First-principles data

Crystal & System & Theory & Remark & Harmonic wavenumber [cm-1] & Harmonic wavenumber with D in place of H [cm-1] \\
\hline
hydroxylated α-cristobalite SiO2(101) (single silanols, 4.9 OH/nm²) & band of the O-H stretch of hydrogen-bonded OH bonded to Si (the higher in wavenumber of 2 such; one mode per cell) at the reacting site after the step O-SiMe3* + SiH2(NEt2)2 → O-SiH2(NEt2)* + SiMe3(NEt2) (earlier: SiMe3(NMe2) binds at O-H and loses NMe2 as HNMe2), cell area 1.6 nm² & r2SCAN+rVV10 & such values missed their lab check in r2SCAN+rVV10; the product may have lower forms & 3560 & 2594 \\